Simulation summary

Crystal	Method	Triplet energy relative to the singlet state [kJ/mol]
gaseous Ru(CH3CH(CH3)O)Cl3	r²SCAN-D4//ωB97X-D3(BJ)	15.2